Ca2 K3 O6 W1 (C2/m) by HSE06 => theoretical least direct gap 1.75 eV
SnIr2Se5 (P2/m) by r²SCAN+rVV10 => theoretical least direct gap 0.99 eV, theoretical band gap with spin-orbit coupling 0.68 eV